First-principles data

Task: estimate the r²SCAN+rVV10 result for one zirconium atom on free-standing graphene with a six-atom hole (one ring) whose 6 rim atoms each carry one fluorine atom (adsorbed state, 72-atom supercell of the sheet).
Answer: work function (on the atom's side) 3.21 eV

Task: estimate the r²SCAN+rVV10//rev-vdW-DF2 result for the Rh(CH2CHCH2)2* + H* → Rh(CH2CHCH2)* + CH3CHCH2* step on the (110) surface of RhAl with mixed Al/Rh termination (remark: this method puts whole depositions too far uphill).
Answer: reaction energy (each species adsorbed separately) 0.33 eV

Q: What does r2SCAN meta-GGA give for an O atom (bonded to 1 In and 2 Ga; 3.21 Å from the defect) at interstitial H (charge +1; as a hydroxyl; nearest metals In at 2.5 Å, In at 2.6 Å, In at 2.7 Å, Zn at 2.9 Å and Ga at 3.2 Å) in amorphous InGaZnO4 of low density (4.75 g/cm³) (remark: not checked against measurements; a learned potential made the glass; without the cell's charged background, about 0.2 eV higher per unit of positive charge; with the core hole its sign may differ)?
A: The initial-state O 1s binding-energy shift (relative to its element's mean in the defect-free film) is 0.11 eV and the initial-state O 1s binding-energy shift (relative to the same atom without the defect) is 0.04 eV.

Q: What does CCSD(T)//PBE0-D3(BJ) give for the gas-phase reaction SiMe3(nPr) → SiMe3 + nPr?
A: The bond dissociation enthalpy at 298 K is 371.3 kJ/mol.

Task: estimate the optB88-vdW//r²SCAN+rVV10 result for tetrakis(dimethylamido)hafnium adsorbed on a full inhibitor layer of (dimethylamino)trimethylsilane (bound by SiMe3(NMe2) + H* → SiC3H9* + C2H7N; 2.5 per nm²), less one molecule per cell, on amorphous HfO2 surface bearing 6.7 OH groups per nm² (supercell area of 1.19 nm²) (remark: not checked against measurements; one patch of a glass that a learned potential made).
Answer: molecular adsorption energy (negative if bound) -1.33 eV

Q: What does r2SCAN meta-GGA give for polar orthorhombic (Pca21) HfO2 with Gd on 12.5% of the cation sites, Ce on 6.25% of the cation sites and compensating vacancies on 3.12% of the O sites (stress-free, one quasi-random Hf26Gd4Ce2O62 cell, single domain, axis 1 the long one and 3 along the polarization as counted from fluorite) (remark: not checked against measurements; the polar phase is strongly distorted)?
A: The piezoelectric constant e33 is -0.49 C/m², the piezoelectric constant e31 is -0.58 C/m², the piezoelectric constant e32 is -0.65 C/m², the piezoelectric constant e15 is 0.16 C/m² and the piezoelectric constant e24 is 0.53 C/m².

Q: What does r²SCAN-D4//ωB97X-D3(BJ) give for gaseous TaH2Cl2⁻ (triplet, anion of: dichlorodihydridotantalum) (remark: the singlet is spin-contaminated, so the true gap is probably about twice this)?
A: The electronic energy of the singlet relative to the triplet is 0.29 eV.

Task: estimate the ωB97M-V//PBE0-D3(BJ) result for the gas-phase reaction Zr(NMe2)3(OMe) → ZrH(NMe2)3 + HCHO (remark: not checked against measurements; the saddle lies below the separated products).
Answer: activation enthalpy at 298 K (one step) 235.9 kJ/mol, Gibbs energy of activation at 298 K and 1 bar (one step) 239 kJ/mol, Gibbs energy of activation at 500 K and 1 bar (one step) 240 kJ/mol and Gibbs energy of activation at 700 K and 1 bar (one step) 240 kJ/mol

Task: estimate the r²SCAN on HSE06 geometries result for a silicon-on-hafnium substitution in HfZrO4 (space group Pc, #7) (polar orthorhombic phase, Hf and Zr in alternate (001) planes, charge -1, spin 1/2, about C1 symmetry, nucleus: Hf with 7 O at 2.11 to 2.26 Å, 3.28 Å from the atom with the most spin).
Answer: net spin on the atom (in its Voronoi cell) 0.008 electrons

Q: What does harmonic transition-state theory on rev-vdW-DF2 give for the elementary step Ti(CH3CH(CH3)O)_ad → Ti_ad + CH3CH(CH3)O_ad on aluminum-terminated Al3Ti(110) (remark: this method missed its lab check on barriers; the program warned about an electronic state)?
A: The log10 of the forward rate constant in s⁻¹ (200 °C) is 2.2, the log10 of the forward rate constant in s⁻¹ (300 °C) is 4.0, the log10 of the forward rate constant in s⁻¹ (400 °C) is 5.2 and the log10 of the backward rate constant in s⁻¹ (300 °C, per site at unit coverages) is 10.1.

Task: estimate the ωB97M-V//ωB97X-D3(BJ) result for gaseous Si(NH3) (name: amminesilicon).
Answer: ground-state spin multiplicity 3

Q: What does HSE06 hybrid DFT give for Se_W in free-standing monolayer 2H-WSe2 under 2% biaxial compressive strain (remark: may be a broken-symmetry spin state; such sites, shapes and spins missed their lab check)?
A: The net spin moment (charge 0) is 0.0 μB.

Task: estimate the rev-vdW-DF2 result for a single H adatom on bare Si(100), with buckled dimers (p(2×2)) (remark: not checked against measurements).
Answer: adsorption energy from the free atom (negative if bound) -3.192 eV

Q: What does ωB97M-V//ωB97X-D3(BJ) give for gaseous Ru(CO)4(OH2) (name: aquatetracarbonylruthenium)?
A: The Ru 4d share of the extra electron's orbital in the fragmented anion is 34 %, the C 2p share of the extra electron's orbital in the fragmented anion is 28 %, the O 2p share of the extra electron's orbital in the fragmented anion is 15 %, the C 2s share of the extra electron's orbital in the fragmented anion is 10 %, the share of the extra electron's orbital in the fragmented anion that lies outside the free atoms' occupied shells is 7 % and the root-mean-square radius of the extra electron's orbital in the fragmented anion is 1.9 Å.

Task: estimate the DFT (PBEsol) result for Sn-substituted Pca2₁ Hf0.5Zr0.5O2, 6.25% of cation sites (zero stress, single Hf15Zr15Sn2O64 SQS cell, homogeneous polarization switching with polar and spacer layers interchanged) (remark: not checked against measurements).
Answer: energy of the reversed state relative to the start, with the dopants left in place 0.1 meV per formula unit and spontaneous polarization (half the charge switched along c) 52.7 μC/cm²

Task: estimate the HSE06 on r²SCAN geometries result for an O atom (bonded to 1 In and 3 Zn; 3.74 Å from the defect) at interstitial H (charge +1; as a hydroxyl; nearest metals Zn at 2.3 Å, In at 2.6 Å, In at 2.7 Å, In at 2.8 Å and In at 2.9 Å) in amorphous In-Ga-Zn oxide (In:Ga:Zn = 5:1:3) (remark: such values missed their lab check; a learned potential made the glass; the sign means little, as η is near 1).
Answer: quadrupole coupling C_Q of ¹⁷O 2.16 MHz

Task: estimate the r²SCAN+rVV10 result for the reaction Si-CH3 + H2 → Si-H + CH4 of one molecule with one Si-CH3 bond in organosilicate glass (SiCOH) with one methyl group to three Si (modelled as Si30C10O55H30) (at one 1.84 Å bond picked for a low transition state, with the attacked Si bonded to 3 O and 1 C, and the leaving C to 3 H and 1 Si at angles of 109°, 110° and 115° to the bond) (remark: this method missed its lab check on reaction energies; the glass is a bond-switching model).
Answer: free energy of reaction (each gas at 1 bar, with the by-product removed to the gas, 25 °C) -0.05 eV, free energy of reaction (each gas at 1 bar, with the by-product removed to the gas, 400 °C) -0.11 eV and free energy of reaction (each gas at 1 bar, with the by-product removed to the gas, 900 °C) -0.13 eV

Task: estimate the B2GP-PLYP-D3(BJ)//ωB97X-D3(BJ) result for the gas-phase dissociative electron attachment e⁻ + SnMe2(OMe) → SnMe(OMe) + CH3⁻ (remark: not checked against measurements).
Answer: thermochemical threshold energy at 0 K 1.18 eV

Q: What does r²SCAN+rVV10//rev-vdW-DF2 give for the reaction 1/2 [Ta(CH3O)5]2(g) + 14 AlH(CH3)2(g) → Al3Ta(s) + 5 Al(CH3O)(CH3)2(g) + 6 Al(CH3)3(g) + 7 H2(g) (remark: this method missed its lab check, putting depositions too far uphill)?
A: The electronic reaction energy is -7.93 eV, the reaction free energy with each gas at 1 bar (200 °C) is -8.85 eV, the reaction free energy with each gas at 1 bar (300 °C) is -9.11 eV and the reaction free energy with each gas at 1 bar (400 °C) is -9.36 eV.

Q: What does HSE06-D3(BJ)//r²SCAN+rVV10 give for the etch step *AlF3 + HF(g) → *AlF3-F + H (on 1 O) (HF splitting its H-F bond) on fluorinated α-Al2O3(1-102), with 8.2 terminal F and 8.2 bridging F per nm² (in-plane cell area of 1.22 nm²) (remark: not checked against measurements; the surface is metastable, as it has a lower form)?
A: The adsorption energy before reaction (negative if bound) is -1.37 eV.

Task: estimate the r²SCAN+rVV10 result for one chromium atom on an unsupported 1H-MoSe2 monolayer with a pair of selenium vacancies stacked directly above one another in the two faces (at the saddle point for penetration through the sheet).
Answer: distance from the sheet's mid-plane 0.31 Å, Bader charge of Cr 0.73 e, Hirshfeld moment of Cr 0.94 μB, net spin moment 0 μB, shortest Cr-Mo distance 2.34 Å and shortest Cr-Se distance 2.43 Å

Q: What does r²SCAN+rVV10 give for Er-doped α-PbO2-type TiO2 (2 Er_Ti + 1 V_O per 12 f.u.) (most stable arrangement identified, P1 cell fully relaxed at 0 GPa) (remark: not checked against measurements; the α-PbO2-type cell is partly reconstructed; the α-PbO2-type cell's phonons weren't tested)?
A: The mean bond length of Ti is 1.920 Å, the effective coordination number of Ti is 5.1, the mean bond length of Er is 2.237 Å and the effective coordination number of Er is 6.2.

Task: estimate the r²SCAN with HSE06 band edges result for silicon at an interstitial site in zincblende ZnSe (space group F-43m, #216) (remark: a lower state may be missing; a charge may not be stable; the host's gap may be too narrow).
Answer: transition level above valence band (+2/+1) 1.39 eV, transition level below conduction band (+2/+1) 1.03 eV, transition level above valence band (+1/0) 1.44 eV, transition level below conduction band (+1/0) 0.98 eV, transition level above valence band (0/-1) 2.37 eV and transition level below conduction band (0/-1) 0.05 eV

Task: estimate the ωB97M-V//ωB97X-D3(BJ) result for the gas-phase dissociative ionization e⁻ + GeH(OMe)3 → Ge(OMe)3⁺ + H + 2 e⁻ (remark: not checked against measurements).
Answer: thermochemical threshold energy at 0 K 10.54 eV